We ran rev-vdW-DF2//r2SCAN+rVV10 on the reaction O-H* + MgCp2 → O-Mg(C5H5)* + CpH (first ligand exchange) on hydroxylated m-HfO<sub>2</sub>(001) (7.6 bridging OH nm⁻²) (1.06 nm² supercell) (remark: not checked against measurements) and found that its binding energy before reaction (negative if bound) is -0.92 eV, its ΔE<sub>rxn</sub> from the separated reactants to the separated products is -1.04 eV, its best-site reaction energy including product desorption, from separated reactants to separated products (best of the sites found) is -1.78 eV, its reaction energy ΔE, separated reactants → adsorbed products (before desorption) is -1.45 eV and its energy of desorption of the gaseous product is 0.42 eV.